Calculated properties

| crystal | space group | functional | remark | energy of mixing from Pb2HgSnTe4 and Pb2HgSnSe4 in the P2/m structure [meV/atom] |
|---|---|---|---|---|
| HgPb2Se2SnTe2 | P2/m | LDA | doubtful: it includes the strain energy of another functional's geometry | 6.391 |
| HgPb2Se3SnTe | Pm | r2SCAN-L | doubtful: it includes the strain energy of another functional's geometry | -4.076 |
| HgPb2SeSnTe3 | Pm | r2SCAN-L | doubtful: it includes the strain energy of another functional's geometry | -12.38 |